Relaxed structures from a DFT study of these cases:
- Sn on Ga's site with added F near the interface of amorphous Al2O3 on amorphous InGaZnO4
- Sn on Ga's site near the interface of amorphous Al2O3 on amorphous InGaZnO4

They can include metastable forms and reference structures, such as a clean host or a free molecule. Learned potentials proposed many of the starting structures, and made any amorphous part.

A periodic cell (Al52FGa19In20O158SnZn20), relaxed in r2SCAN:
271
Lattice="11 0 0 0 11 0 0 0 25.6374" pbc="T T T"
O 7.565 9.456 0.22
O 0.284 9.891 0.222
Ga 8.302 3.735 0.311
In 2.562 3.925 0.492
Zn 6.953 0.234 0.681
Zn 3.554 0.535 0.706
O 5.71 7.153 0.671
In 9.41 9.066 1.03
Ga 5.685 5.267 1.076
O 8.963 5.311 1.099
In 3.576 7.484 1.078
O 1.387 7.695 1.141
O 5.822 3.202 1.183
In 10.944 6.119 1.189
O 3.832 5.357 1.32
O 9.084 2.639 1.597
Zn 10.984 2.869 1.626
O 3.35 9.791 1.593
O 0.41 0.947 1.715
O 3.062 2.195 1.666
Zn 1.473 9.631 1.82
O 0.941 4.431 2.188
O 5.815 0.271 2.349
O 8.783 10.584 2.42
O 9.631 7.533 2.531
Ga 5.804 2.1 2.588
O 6.39 5.503 2.866
Ga 10.36 0.274 3.044
Zn 8.456 5.794 2.97
O 4.292 7.657 3.078
Ga 2.809 2.019 3.458
Zn 8.866 2.859 3.502
O 0.4 9.717 3.467
In 4.252 9.85 3.495
O 1.033 6.694 3.69
O 7.179 2.064 3.819
O 4.581 2.658 3.906
Zn 4.978 4.659 3.957
Ga 1.319 4.855 3.971
Ga 10.733 7.981 3.951
In 7.341 10.885 4.075
O 2.889 0.349 4.154
O 9.434 4.539 4.202
Zn 2.86 7.093 4.239
In 6.051 7.276 4.25
O 10.144 1.453 4.426
O 1.635 3.004 4.444
O 6.025 9.326 4.408
O 3.209 5.173 4.575
O 7.929 6.807 4.996
Zn 1.577 10.186 5.031
O 2.926 8.813 5.08
O 8.717 10.064 5.443
Ga 5.651 2.386 5.516
O 6.201 4.162 5.527
Zn 0.059 3.046 5.704
O 10.657 8.191 5.747
O 6.396 0.788 5.849
O 0.861 4.969 5.899
In 8.408 4.867 5.981
O 5.047 6.812 6.089
In 9.704 0.616 6.371
In 2.745 4.098 6.408
In 8.645 8.217 6.546
O 4.069 2.433 6.649
O 9.389 2.803 6.704
Zn 0.338 6.618 6.717
O 0.79 10.816 6.707
In 3.881 8.32 6.881
Zn 2.598 0.981 7.111
Zn 5.729 5.331 7.132
O 1.372 2.63 7.243
O 4.012 10.44 7.21
O 9.478 6.293 7.29
O 1.751 7.74 7.597
In 6.383 10.833 7.641
O 6.964 8.785 7.695
O 7.396 4.607 7.863
Ga 0.781 9.338 7.865
O 8.473 0.504 8.054
O 4.078 4.659 8.067
In 8.1 2.636 8.476
O 6.107 1.929 8.561
Ga 4.412 2.653 8.582
O 10.124 9.047 8.621
In 0.396 3.083 9.037
Zn 8.751 5.576 8.966
O 4.2 8.32 8.977
O 3.222 1.227 9.083
Ga 3.804 10.261 9.085
O 1.939 9.794 9.327
O 10.983 1.147 9.632
O 9.526 3.827 9.552
Zn 2.262 7.712 9.609
O 5.544 10.52 9.65
In 6.362 8.279 9.664
Ga 4.397 5.276 9.857
O 5.996 6.159 9.889
In 9.379 10.89 9.932
O 1.89 4.008 10.071
O 8.473 7.022 10.189
Ga 10.064 7.959 10.225
Zn 1.644 0.452 10.269
O 4.564 3.453 10.341
O 0.583 6.933 10.385
F 7.809 9.661 10.428
Zn 6.196 1.191 10.52
O 8.097 1.573 10.494
O 3.281 6.447 10.786
Ga 2.999 3.027 11.298
O 10.261 9.469 11.326
Zn 7.243 5.914 11.46
In 9.189 2.81 11.722
In 1.305 5.408 11.668
O 2.207 1.453 11.772
O 5.768 8.682 11.754
O 3.272 9.393 11.864
Ga 4.22 7.576 11.976
O 10.958 3.75 12.136
O 5.248 1.261 12.198
O 8.089 4.486 12.337
Zn 4.896 10.397 12.381
O 2.957 4.314 12.576
O 10.151 1.157 12.824
O 5.715 6.424 12.755
Ga 0.974 1.286 13.132
O 8.488 7.812 13.099
Ga 9.91 9.029 13.075
Ga 2.262 9.103 13.392
Zn 4.413 5.038 13.511
O 3.273 7.36 13.538
O 0.578 8.246 13.532
Sn 6.635 8.116 13.601
Ga 5.938 2.061 13.678
O 0.657 5.574 13.715
O 7.792 2.204 13.776
Al 10.997 3.986 13.905
O 5.881 3.857 14
Al 7.745 4.116 14.036
O 6.15 10.051 14.049
O 1.51 10.759 13.976
O 1.03 2.639 14.346
O 9.523 9.961 14.598
Al 0.637 6.945 14.733
In 9.278 1.063 14.811
O 9.462 3.883 14.819
O 7.456 5.629 15.048
O 3.099 9.225 15.159
O 5.305 1.421 15.34
O 4.125 5.692 15.432
Al 3.633 7.503 15.393
O 5.694 7.593 15.369
Al 6.144 10.87 15.629
O 10.194 7.204 15.681
Al 1.931 10.426 15.72
O 1.976 6.757 15.811
O 3.072 3.391 15.883
Al 5.828 5.69 15.909
Al 9.82 8.964 16.041
Al 1.391 2.528 16.122
Al 8.626 6.476 16.127
O 7.78 0.263 16.204
Al 2.482 5.04 16.161
O 2.233 1.002 16.333
O 10.526 1.875 16.4
Al 4.598 2.724 16.424
O 0.693 4.257 16.395
O 8.173 8.253 16.361
O 0.445 9.648 16.422
Al 9.844 3.565 16.678
O 5.76 4.07 16.794
O 5.515 9.761 16.839
Al 6.514 8.235 16.986
O 8.074 2.745 17.216
O 8.905 5.093 17.219
O 3.951 7.67 17.349
O 6.678 6.387 17.412
Al 7.291 4.239 17.661
O 2.7 10.156 17.722
Al 7.888 1.095 17.768
O 4.301 1.894 17.939
O 2.591 5.204 17.926
Al 4.172 9.318 17.884
O 1.518 2.524 18.132
Al 0.953 9.558 18.136
Al 2.623 1.038 18.178
Al 2.739 6.873 18.386
O 10.268 3.456 18.541
Al 1.122 4.302 18.533
O 1.368 7.927 18.607
O 10.175 9.059 18.624
O 6.49 0.509 18.681
Al 10.877 1.772 18.749
O 9.319 0.772 18.754
O 6.762 8.495 18.756
O 0.846 0.176 18.894
O 0.088 5.724 18.869
Al 9.45 5.004 19.244
Al 7.201 6.768 19.178
Al 10.682 7.403 19.302
O 7.46 4.686 19.361
O 8.931 6.793 19.368
Al 5.114 1.482 19.492
O 4.552 9.33 19.662
Al 9.47 10.278 19.694
Al 6.381 9.957 19.827
O 3.339 0.861 19.912
O 3.458 6.744 19.995
O 1.835 4.247 20.329
O 5.946 6.364 20.369
O 0.418 1.881 20.526
O 5.974 2.773 20.473
O 7.985 10.175 20.556
Al 0.96 0.165 20.773
Al 6.143 4.594 20.797
Al 4.846 7.744 20.774
O 5.563 0.327 20.911
O 2.057 9.73 20.875
O 9.773 4.674 20.971
O 0.106 7.43 21.027
Al 3.749 10.441 20.98
Al 2.934 5.444 21.055
O 10.427 10.344 21.131
Al 1.302 3.006 21.473
O 6.206 8.75 21.492
O 4.366 4.546 21.636
Al 6.588 1.632 21.834
Al 0.07 5.743 21.837
Al 1.664 8.138 21.79
O 3.62 8.251 22.033
O 1.843 6.259 22.183
Al 7.588 9.594 22.174
O 8.254 2.313 22.261
O 7.179 4.828 22.313
Al 8.857 4.163 22.402
O 2.687 2.43 22.496
O 1.001 0.414 22.589
O 0.467 3.975 22.657
O 3.866 10.916 22.787
Al 4.135 3.346 22.919
Al 10.601 10.202 22.91
O 6.986 0.081 23.045
O 9.053 9.047 23.027
O 5.605 2.38 23.141
O 9.791 5.901 23.117
Al 2.473 0.842 23.329
O 0.756 8.808 23.29
O 5.021 6.413 23.617
Al 6.573 5.731 23.719
Al 4.144 7.885 23.65
Al 9.279 7.425 23.779
Al 5.344 10.804 23.77
Al 8.69 1.691 23.88
O 9.985 0.507 24.21
O 9.309 3.514 24.207
O 7.578 7.131 24.206
Al 0.09 3.936 24.338
O 5.354 9.097 24.274
O 4.048 3.455 24.689
O 2.828 8.017 24.779
O 2.161 0.535 24.993
Al 5.706 2.624 25.029
Al 1.044 8.356 25.021
O 6.688 4.576 25.104
O 5.194 0.793 25.25
O 7.495 1.935 25.192
O 0.984 5.144 25.233
O 10.263 7.632 25.245
Al 6.556 8.19 25.212
O 0.589 2.57 25.336
Al 0.444 0.731 25.493

A periodic cell (Al52FGa19In20O158SnZn20), relaxed in HSE06:
271
Lattice="11 0 0 0 11 0 0 0 25.6374" pbc="T T T"
O 7.561 9.437 0.211
O 0.259 9.877 0.203
Ga 8.3 3.727 0.299
In 2.567 3.925 0.485
O 5.693 7.157 0.641
Zn 6.919 0.207 0.658
Zn 3.537 0.542 0.691
In 9.397 9.043 1.017
Ga 5.672 5.274 1.059
O 8.972 5.3 1.076
In 3.569 7.487 1.054
O 1.38 7.683 1.115
O 5.81 3.196 1.179
In 10.945 6.103 1.161
O 3.822 5.366 1.285
O 9.074 2.65 1.601
Zn 10.98 2.856 1.601
O 3.339 9.793 1.581
O 0.384 0.927 1.69
O 3.031 2.201 1.662
Zn 1.461 9.631 1.79
O 0.929 4.428 2.184
O 5.81 0.273 2.329
O 8.782 10.536 2.434
O 9.644 7.514 2.502
Ga 5.81 2.092 2.581
O 6.371 5.516 2.846
Zn 8.447 5.775 2.94
Ga 10.352 0.251 3.027
O 4.284 7.658 3.046
O 0.407 9.706 3.45
Ga 2.805 2.017 3.456
Zn 8.867 2.829 3.514
In 4.234 9.846 3.472
O 1.05 6.683 3.681
O 7.171 2.036 3.822
O 4.581 2.64 3.896
Ga 10.751 7.966 3.91
Zn 4.986 4.638 3.95
Ga 1.339 4.848 3.961
O 2.881 0.341 4.129
In 7.328 10.876 4.068
O 9.39 4.533 4.198
Zn 2.874 7.081 4.222
In 6.029 7.283 4.225
O 10.147 1.425 4.41
O 1.632 3.004 4.444
O 6.013 9.325 4.352
O 3.219 5.158 4.577
O 7.886 6.806 4.983
Zn 1.577 10.177 5.026
O 2.926 8.805 5.057
Ga 5.636 2.375 5.516
O 6.193 4.147 5.516
O 8.67 10.086 5.472
Zn 0.071 3.074 5.728
O 10.616 8.184 5.695
O 6.361 0.772 5.853
O 0.882 4.986 5.896
In 8.396 4.881 5.966
O 5.035 6.837 6.067
In 9.711 0.616 6.353
In 2.751 4.114 6.421
In 8.618 8.204 6.486
O 4.073 2.46 6.662
O 9.391 2.786 6.681
Zn 0.33 6.649 6.693
O 0.778 10.814 6.704
In 3.863 8.335 6.86
Zn 2.6 1.006 7.121
Zn 5.723 5.336 7.096
O 3.956 10.445 7.178
O 1.381 2.657 7.264
O 9.466 6.311 7.258
O 1.741 7.774 7.595
In 6.461 10.838 7.64
O 6.996 8.791 7.695
O 7.406 4.614 7.833
Ga 0.807 9.379 7.908
O 8.51 0.526 8.057
O 4.093 4.681 8.07
In 8.124 2.65 8.465
O 6.139 1.953 8.573
Ga 4.439 2.665 8.591
O 10.173 9.079 8.682
Zn 8.764 5.588 8.94
O 4.218 8.337 8.94
Ga 3.829 10.281 9.04
O 3.253 1.241 9.088
In 0.403 3.067 9.061
O 1.981 9.813 9.349
O 9.541 3.825 9.523
Zn 2.288 7.721 9.61
O 5.57 10.528 9.598
O 0.018 1.138 9.662
In 6.346 8.295 9.651
Ga 4.442 5.303 9.855
O 6.037 6.188 9.899
In 9.409 10.888 9.935
O 1.867 4.021 10.088
O 8.54 6.993 10.216
Zn 1.69 0.467 10.299
O 4.555 3.48 10.337
Ga 10.095 7.97 10.257
O 0.622 6.961 10.43
F 7.823 9.652 10.379
Zn 6.238 1.174 10.518
O 8.142 1.567 10.502
O 3.326 6.47 10.777
Ga 2.993 3.066 11.299
O 10.235 9.472 11.37
Zn 7.301 5.956 11.492
In 1.293 5.414 11.682
O 2.223 1.489 11.801
In 9.189 2.804 11.754
O 5.772 8.696 11.758
O 3.276 9.396 11.912
Ga 4.226 7.59 11.991
O 10.944 3.763 12.148
O 5.304 1.25 12.204
O 8.084 4.47 12.353
Zn 4.892 10.404 12.418
O 2.959 4.355 12.568
O 5.729 6.445 12.768
O 10.17 1.188 12.877
O 8.465 7.821 13.132
Ga 9.9 9.019 13.112
Ga 0.996 1.301 13.166
Ga 2.26 9.096 13.425
Zn 4.422 5.052 13.521
O 3.288 7.362 13.557
Sn 6.619 8.124 13.615
O 0.574 8.25 13.57
Ga 5.951 2.064 13.692
O 0.639 5.582 13.721
O 7.8 2.206 13.807
Al 10.992 3.99 13.915
O 5.883 3.857 14.011
O 1.525 10.765 13.998
Al 7.749 4.113 14.054
O 6.14 10.043 14.075
O 1.046 2.665 14.365
O 9.522 9.961 14.629
In 9.279 1.06 14.833
O 9.468 3.893 14.837
Al 0.63 6.939 14.756
O 7.46 5.617 15.07
O 3.088 9.214 15.183
O 5.305 1.421 15.348
O 4.129 5.688 15.448
Al 3.63 7.494 15.408
O 5.701 7.586 15.381
Al 6.142 10.871 15.649
O 10.188 7.2 15.703
Al 1.93 10.423 15.742
O 1.978 6.741 15.82
O 3.076 3.388 15.906
Al 5.832 5.681 15.918
Al 1.39 2.533 16.141
Al 9.822 8.957 16.066
O 7.773 0.275 16.215
Al 2.49 5.034 16.181
Al 8.617 6.475 16.151
O 2.226 1.002 16.347
O 10.523 1.88 16.401
Al 4.6 2.72 16.437
O 0.699 4.257 16.426
O 8.174 8.249 16.386
O 0.446 9.643 16.437
Al 9.845 3.564 16.69
O 5.763 4.064 16.805
O 5.516 9.754 16.85
Al 6.51 8.226 16.996
O 8.077 2.748 17.234
O 8.908 5.09 17.236
O 6.685 6.377 17.417
O 3.947 7.666 17.357
Al 7.293 4.243 17.667
O 2.697 10.155 17.727
Al 7.886 1.099 17.779
O 4.3 1.885 17.947
O 2.59 5.204 17.942
Al 4.168 9.314 17.886
O 1.516 2.519 18.143
Al 0.954 9.554 18.148
Al 2.621 1.035 18.186
Al 2.735 6.872 18.394
O 10.27 3.454 18.549
Al 1.113 4.301 18.529
O 1.365 7.923 18.616
O 10.175 9.054 18.623
O 6.49 0.508 18.688
O 9.321 0.769 18.753
Al 10.878 1.771 18.754
O 6.741 8.477 18.764
O 0.842 0.171 18.899
O 0.084 5.723 18.877
Al 9.447 5.005 19.244
Al 7.197 6.755 19.186
Al 10.677 7.399 19.305
O 7.45 4.69 19.367
O 8.926 6.79 19.367
Al 5.11 1.471 19.497
O 4.545 9.33 19.661
Al 9.472 10.277 19.689
Al 6.374 9.949 19.83
O 3.34 0.85 19.913
O 3.462 6.74 19.998
O 1.831 4.247 20.33
O 5.944 6.359 20.38
O 0.419 1.875 20.528
O 5.965 2.771 20.473
O 7.985 10.164 20.543
Al 0.952 0.16 20.775
Al 6.136 4.59 20.804
Al 4.847 7.743 20.771
O 5.564 0.325 20.914
O 2.046 9.725 20.872
O 9.765 4.671 20.968
O 0.098 7.424 21.027
Al 3.738 10.428 20.977
Al 2.931 5.442 21.054
O 10.419 10.343 21.128
Al 1.299 3.007 21.468
O 6.202 8.758 21.482
O 4.357 4.538 21.641
Al 6.584 1.636 21.828
Al 0.065 5.736 21.829
Al 1.654 8.133 21.784
O 3.615 8.26 22.021
O 1.837 6.261 22.173
Al 7.585 9.598 22.162
O 8.244 2.317 22.253
O 7.17 4.822 22.317
Al 8.852 4.168 22.401
O 2.675 2.425 22.497
O 0.991 0.404 22.585
O 0.461 3.975 22.647
O 3.856 10.917 22.776
Al 4.128 3.332 22.915
Al 10.591 10.194 22.904
O 6.99 0.085 23.035
O 9.044 9.04 23.015
O 5.593 2.364 23.137
O 9.783 5.896 23.105
Al 2.459 0.834 23.322
O 0.745 8.801 23.28
O 5.025 6.435 23.601
Al 4.141 7.9 23.637
Al 6.565 5.731 23.716
Al 5.341 10.818 23.744
Al 9.274 7.42 23.763
Al 8.674 1.687 23.867
O 9.967 0.501 24.19
O 9.302 3.51 24.196
O 7.575 7.127 24.193
Al 0.084 3.916 24.325
O 5.355 9.111 24.253
O 4.044 3.447 24.681
O 2.824 8.024 24.765
O 2.143 0.524 24.982
Al 5.7 2.62 25.026
Al 1.033 8.351 25.007
O 6.677 4.579 25.105
O 5.185 0.79 25.234
O 7.487 1.938 25.183
O 0.985 5.108 25.23
O 10.258 7.621 25.228
Al 6.546 8.186 25.185
O 0.565 2.548 25.316
Al 0.424 0.717 25.472

A periodic cell (Al52Ga19In20O158SnZn20, charge +3), relaxed in HSE06:
270
Lattice="11 0 0 0 11 0 0 0 25.6374" pbc="T T T"
O 7.559 9.407 0.241
O 0.254 9.875 0.215
Ga 8.31 3.712 0.276
In 2.582 3.898 0.452
Zn 6.922 0.178 0.642
Zn 3.525 0.515 0.658
O 5.689 7.146 0.691
Ga 5.663 5.237 1.032
In 9.409 9.036 1.002
O 5.801 3.152 1.148
O 8.971 5.28 1.075
In 10.934 6.103 1.07
In 3.542 7.453 1.08
O 1.376 7.68 1.104
O 3.819 5.338 1.296
O 3.035 2.166 1.646
O 9.099 2.631 1.565
Zn -0.001 2.864 1.601
O 3.329 9.792 1.583
O 0.392 0.93 1.703
Zn 1.455 9.62 1.787
O 0.898 4.476 2.16
O 5.801 0.175 2.391
Ga 5.74 2.036 2.527
O 9.682 7.492 2.466
O 8.778 10.497 2.489
O 6.358 5.449 2.831
Zn 8.495 5.767 2.924
Ga 10.35 0.259 3.028
O 4.227 7.714 3.103
Ga 2.768 1.98 3.434
Zn 8.78 2.828 3.432
O 0.423 9.721 3.464
In 4.227 9.874 3.452
O 1.172 6.79 3.715
O 7.107 2.034 3.75
O 4.551 2.608 3.849
Zn 4.971 4.586 3.947
Ga 1.405 4.937 3.87
Ga 10.782 7.965 3.858
In 6.01 7.212 4.073
In 7.3 10.867 4.074
O 2.855 0.318 4.18
O 9.307 4.469 4.269
O 10.108 1.458 4.394
O 1.63 3.041 4.387
Zn 2.929 7.144 4.487
O 3.234 5.193 4.559
O 5.914 9.289 4.604
O 7.887 6.825 4.82
Zn 1.582 10.066 5.042
Ga 5.628 2.326 5.449
O 3.025 8.834 5.355
Zn 10.838 3.244 5.504
O 8.622 10.117 5.533
O 6.09 4.12 5.582
O 10.55 8.184 5.638
O 0.805 5.003 5.766
O 6.571 0.855 5.86
In 8.117 4.895 5.909
O 5.207 6.778 6.062
In 2.643 3.997 6.24
In 9.66 0.699 6.325
In 8.524 8.209 6.336
O 3.951 2.279 6.447
Zn 0.14 6.576 6.579
In 4.757 8.694 6.561
O 9.294 2.808 6.678
O 0.732 10.795 6.701
Zn 2.356 1.061 6.931
O 1.179 2.678 7.142
O 9.26 6.386 7.212
O 4.466 10.608 7.226
Zn 5.509 5.34 7.401
O 6.885 8.826 7.741
In 6.527 10.98 7.704
O 7.322 4.642 7.883
O 1.161 7.619 7.854
Ga 0.693 9.383 7.931
O 3.825 4.388 7.959
O 8.538 0.585 8.137
Ga 4.331 2.548 8.33
O 6.122 2.007 8.4
In 8.113 2.749 8.432
O 3.067 1.216 8.813
O 4.244 8.495 8.803
O 10.027 9.302 8.77
Zn 8.707 5.593 8.875
In 0.462 3.254 8.96
Ga 3.842 10.396 8.959
Zn 2.534 7.655 9.078
O 1.972 9.866 9.255
O 9.582 3.942 9.531
O 5.271 5.961 9.468
In 6.144 7.823 9.505
O 1.853 4.502 9.837
O 10.992 1.422 9.871
Ga 3.78 4.938 9.898
In 9.402 0.142 9.987
O 5.367 10.877 9.973
O 8.13 7.103 10.052
Ga 9.663 8.149 10.136
Zn 1.709 0.61 10.151
O 4.505 3.137 10.179
Zn 6.081 1.71 10.444
O 8.046 1.709 10.53
O 2.806 6.742 10.748
O 10.655 6.964 11.223
O 9.558 9.57 11.352
O 5.594 8.586 11.472
Ga 3.828 7.938 11.624
In 9.376 2.838 11.691
In 1.336 5.317 11.684
O 2.265 1.503 11.763
Ga 3.633 2.692 11.765
Zn 8.028 6.138 11.845
O 3.201 9.67 11.9
Zn 5.003 10.588 11.914
O 3.442 4.494 12.114
O 5.093 1.574 12.329
O 0.093 3.746 12.276
O 8.203 4.364 12.356
O 9.766 7.129 12.383
O 10.206 1.134 12.81
O 6.433 6.47 12.819
Ga 10.199 8.974 12.973
Ga 1.013 1.358 13.111
Zn 4.724 5.288 13.36
O 3.994 7.492 13.435
O 0.884 8.299 13.435
Ga 2.365 9.421 13.484
Sn 5.956 8.175 13.556
O 0.993 5.564 13.699
Ga 5.99 2.133 13.846
O 7.816 2.162 13.872
O 6.063 10.111 13.921
O 5.962 3.935 14.01
Al 0.197 4.036 14.133
Al 7.852 4.082 14.068
O 1.469 10.868 14.112
O 1.28 2.655 14.296
O 9.502 9.764 14.434
Al 0.761 6.973 14.646
In 9.322 0.979 14.775
O 9.543 3.888 14.803
O 7.545 5.561 15.116
O 3.146 9.215 15.149
O 5.346 1.411 15.424
O 4.203 5.699 15.374
O 10.227 7.169 15.456
Al 3.734 7.503 15.528
O 5.737 7.591 15.466
Al 6.168 10.84 15.616
O 2.078 6.794 15.732
O 3.156 3.399 15.908
Al 5.902 5.63 15.93
Al 1.981 10.415 15.862
Al 9.863 8.899 15.953
Al 1.487 2.521 16.1
O 0.735 4.268 16.082
Al 2.53 5.041 16.107
Al 8.708 6.425 16.143
O 7.836 0.184 16.153
O 10.594 1.857 16.272
O 2.327 1.008 16.377
O 8.293 8.189 16.42
O 0.439 9.611 16.419
Al 4.631 2.717 16.515
Al 9.87 3.512 16.645
O 5.813 4.038 16.828
O 5.559 9.719 16.816
Al 6.619 8.21 17.02
O 8.132 2.706 17.172
O 8.989 5.059 17.234
O 6.736 6.357 17.425
O 3.961 7.649 17.383
Al 7.926 1.052 17.737
Al 7.363 4.206 17.666
O 2.713 10.089 17.667
O 2.547 5.205 17.874
Al 4.219 9.3 17.903
O 4.316 1.893 18.005
O 1.545 2.556 18.084
Al 2.645 1.04 18.219
Al 0.948 9.52 18.169
Al 2.753 6.843 18.426
O 10.335 3.436 18.485
O 1.38 7.887 18.598
O 6.523 0.485 18.653
O 9.375 0.745 18.703
Al 1.195 4.279 18.665
O 10.226 9.043 18.686
Al 10.921 1.759 18.753
O 6.802 8.468 18.77
O 0.916 0.182 18.853
O 0.14 5.687 18.916
Al 9.491 4.976 19.246
Al 7.244 6.728 19.192
Al 10.708 7.376 19.338
O 7.513 4.647 19.36
O 8.973 6.759 19.354
Al 5.151 1.446 19.521
O 4.58 9.302 19.657
Al 9.489 10.275 19.7
Al 6.41 9.929 19.844
O 3.357 0.803 19.922
O 3.502 6.694 20.004
O 1.921 4.206 20.36
O 5.987 6.327 20.37
O 0.479 1.877 20.49
O 6.004 2.744 20.481
O 8.009 10.186 20.556
Al 1.003 0.151 20.759
Al 6.177 4.559 20.809
Al 4.893 7.709 20.781
O 2.062 9.69 20.847
O 5.596 0.297 20.905
O 9.809 4.633 20.965
Al 3.761 10.376 20.992
Al 2.986 5.428 21.106
O 0.121 7.404 21.052
O 10.454 10.367 21.116
Al 1.342 2.968 21.497
O 6.246 8.734 21.467
O 4.412 4.522 21.661
Al 6.624 1.605 21.835
Al 1.675 8.12 21.796
Al 0.09 5.717 21.85
O 3.652 8.253 22.014
O 1.866 6.248 22.187
Al 7.616 9.584 22.169
O 8.276 2.295 22.252
O 7.201 4.803 22.317
Al 8.879 4.144 22.398
O 2.72 2.402 22.502
O 1.026 0.421 22.555
O 0.493 3.954 22.645
O 3.883 10.888 22.777
Al 4.171 3.304 22.916
Al 10.623 10.202 22.891
O 7.014 0.062 23.041
O 9.079 9.028 23.002
O 5.621 2.32 23.141
O 9.793 5.871 23.103
Al 2.49 0.812 23.317
O 0.786 8.823 23.276
O 5.049 6.428 23.613
Al 4.158 7.891 23.646
Al 6.588 5.716 23.709
Al 9.283 7.405 23.747
Al 5.366 10.794 23.748
Al 8.699 1.667 23.866
O 10.003 0.494 24.182
O 9.327 3.488 24.196
O 7.591 7.112 24.205
Al 0.108 3.889 24.32
O 5.378 9.091 24.259
O 4.072 3.424 24.676
O 2.842 8.014 24.773
O 2.14 0.487 24.966
Al 5.72 2.585 25.015
Al 1.055 8.361 24.998
O 6.69 4.564 25.103
O 7.505 1.908 25.18
O 1.013 5.094 25.196
O 10.277 7.62 25.201
Al 6.546 8.153 25.204
O 5.205 0.755 25.253
O 0.606 2.54 25.327
Al 0.433 0.711 25.476
